Simulation summary

Crystal; Space group; Method; Modulus of elasticity in shear [GPa]; Elastic modulus (E) [GPa]
AgBe2Au3O8; P2_1/m; r2SCAN+rVV10; 52; 139
Sc6S7; P-3; r2SCAN+rVV10; 43; 109
Sc4Rh3Sn; P4/mmm; r2SCAN meta-GGA; 44; 118
Hf2Os3Al2; I4/mmm; r2SCAN meta-GGA; 141; 351
NaTaTe2; P21/m; r2SCAN+rVV10; 30; 76
MgGaP12ON21; P2_1/m; r2SCAN+rVV10; 118; 284
NaTiSi2O6; C2/c; r2SCAN meta-GGA; 62; 156
W3Te2S4; C2/c; r2SCAN+rVV10; 33; 80